Fe2CoNi (Pmmm, orthorhombic), Ru-on-Co substitution, dopant: Ru, 25%
functional: DFT (PBEsol)
N(E) within ~0.4 eV of E_F: 1.275 states/eV per atom
electron spin polarization in an energy window around E_F: -1.01 %
M_tot per cell: 22.57 Bohr magnetons
max. atomic spin moment m_s: 2.149 Bohr magnetons

β-silicon nitride (P6_3/m, hexagonal), neutral N vacancy (site 1 of 2), 28-atom host supercell
functional: DFT-LDA
M_tot per cell: 1 Bohr magnetons
max. atomic spin moment m_s: 0.259 Bohr magnetons